Computed values

compound; symmetry; functional; magnetic moment per atom [Bohr magnetons per atom]
Cs3BAs2; C2/c; DFT-PBE; 0.00
rhombohedral Ba3Cr2WO9; R-3m; r2SCAN+U+rVV10; 0.00
rhombohedral CrV3O6; R3; r2SCAN+U; 0.00
monoclinic Sr2TiO4; P2_1/c; r2SCANh; 0.00